nickel monoaluminide (space group Pm-3m), Cl on one Ni site paired with O displaced from the center of a second, vacant Ni site, CsCl-type, supercell with 108 lattice sites by r²SCAN (remark: not checked against measurements; may include binding to the vacancy beside O; the two sharing one site, which wasn't tried, may be lower; the interaction reaches far, so further shells and periodic images may matter; only an order of magnitude, with no vibrational entropy) => log10 of the equilibrium association constant K = [XY]/([X][Y]) in dilute solution at 100 °C (pair and free-solute concentrations per host atom) 9.8, log10 of the equilibrium association constant K = [XY]/([X][Y]) in dilute solution at 400 °C (pair and free-solute concentrations per host atom) 5.9